Computed values

A neutral Cu vacancy in TiRhCuSn (F-43m) (32-atom cell) was studied in DFT-r2SCAN, where its average outward relaxation of the first-neighbor shell around the defect equals -0.059 Å and its greatest distance moved by any host atom equals 0.066 Å.
Within r2SCAN+SOC, tetragonal Ti5In2Sb (I4/mmm) (remark: doubtful: it includes the strain energy of another functional's geometry) is found to have an enthalpy of formation of -0.4 eV/atom.
monoclinic MoPAs (C2/m) was studied in DFT (LDA) (remark: doubtful: it includes the strain energy of another functional's geometry), where its enthalpy of formation equals -0.4 eV/atom.
The (11-20) face of rhombohedral KScSe2 (R3m) (film thickness 17.7 Å) was studied in DFT-PBEsol, where its theoretical minimum direct band gap equals 1.439 eV.
Within DFT (LDA), monoclinic Pb4SSe3 (C2/m) is found to have a lowest Γ-point phonon frequency excluding acoustic modes (imaginary reported as negative) of 39.31 cm-1.
V_Mo (q = 0) in cubic YZrMo4 (F-43m) (24-atom supercell, referenced to the pure elements) was studied in DFT-PBEsol, where its E_f equals 3.1 eV.
Within DFT-HSE06, the (010) surface of Sc3RhCo2Ge3 (Amm2) (5.5 Å film) (remark: doubtful: it includes the strain energy of another functional's geometry) is found to have a surface formation energy of 1.5 J m⁻².
Within DFT-r2SCAN, the (11-20) face of hcp Au (P6_3/mmc) (film thickness 5.7 Å) is found to have an average nearest-neighbor distance ⟨d_NN⟩ of 2.691 Å, a film thickness (nucleus to nucleus) of 3.922 Å and a minimum distance between any two atoms of 2.691 Å.
Within SG4, tetragonal Sc3Rh2Al (P4/mmm) (remark: doubtful) is found to have a density of states within about 0.2 eV of the Fermi energy of 0.461 states/eV per atom.
S substituting for O (site 2 of 3) in BiAlB2O6 (C2) (1 in 24) was studied in DFT-PBEsol, where its cell parameter a equals 7.198 Å, its cell length b equals 6.002 Å, its unit-cell edge length c equals 6.992 Å, its average distance from the dopant atom to the nearest neighboring atom equals 1.819 Å and its atomic volume change ΔΩ/Ω_0 equals 1.540 %.
Within r2SCAN0, V_S (q = 0) (next to 3 Mg and 1 Zn) in monoclinic Mg2CdZn3S6 (Cm) (periodic cell with 48 atoms) is found to have a theoretical largest E_g near the Fermi energy of 3.794 eV and a theoretical E_LUMO − E_HOMO of 3.794 eV.
The (10-10) surface of Ni6Ge2Si (P-62m) (11.1 Å film) was studied in HSE12s, where its density of states within about 0.2 eV of the Fermi energy equals 0.285 states/eV per atom.
Within optB88-vdW, a neutral S vacancy (site 5 of 5) in W3MoS5Te3 (Pm) (24-atom cell, from the pure elements) (remark: doubtful: it includes the strain energy of another functional's geometry) is found to have an E_f of 3.9 eV.
orthorhombic NiBi (Cmcm) was studied in DFT-r2SCAN, where its density of states within about 0.2 eV of the Fermi energy equals 0.593 states/eV per atom and its mean Fermi speed equals 5.604 10⁵ m/s.
trigonal Ca2H3Br (P-3m1) was studied in SCAN (remark: doubtful: it includes the strain energy of another functional's geometry), where its enthalpy of formation equals -1.1 eV/atom.
The (110) face of cubic VCrMnGe (F-43m) (film thickness 4.1 Å) was studied in DFT-r2SCAN (remark: doubtful), where its net magnetization equals 1.0 μB per atom.
Within rVV10, an isolated sheet of orthorhombic InGaSe2 (Pmma) (2L) is found to have an E_vac − E_VBM of 5.6 eV.
Ga_W in monoclinic NiWO4 (P2/c) (sublattice concentration 1/4) was studied in PBEsol+DMFT (remark: not the ground state), where its maximum dynamically screened moment of a d shell in the paramagnetic state equals 1.786 Bohr magnetons and its highest instantaneous on-site magnetic moment of the d electrons equals 1.853 Bohr magnetons.
A neutral vanadium-on-W antisite defect (site 2 of 2) in hexagonal V2W3N5 (P-6m2) (periodic cell with 40 atoms) was studied in HSEsol, where its density of states within about 0.4 eV of the Fermi energy equals 0.331 states/eV per atom.
Within DFT-HSE06, the (11-20) face of trigonal NaLiZnTe2 (P3m1) (film thickness 11.0 Å) is found to have a theoretical minimum direct band gap of 2.482 eV.
cubic Sr4As2Te (Fd-3m) was studied in PET-OMAD-S (machine-learned potential), where its enthalpy of formation equals -1.2 eV/atom.
Ag substituting for Ir (8-fold site) in Hf4Ir3Cu (I4/mmm) (1 in 12) was studied in SOGGA, where its density of states within about 0.4 eV of the Fermi energy equals 0.631 states/eV per atom.
Within MS-B86bl, Y_Ca (next to 6 Ca and 8 Pd) in tetragonal Ca3LaPd4 (P4/mmm) (sublattice concentration 1/12) is found to have a density of states within about 0.4 eV of the Fermi energy of 0.390 states/eV per atom.
Within DFT-r2SCAN, the (100) face of tetragonal Rb4GaI5 (I4) (film thickness 11.2 Å) is found to have a conduction band minimum below the vacuum level of 1.5 eV.